{"formula": "AlLa₂Ni₃Si₄", "sg": "P4̄m2, No. 115", "xc": "r²SCAN", "mean interband ε2 from 800 to 2500 nm": 23}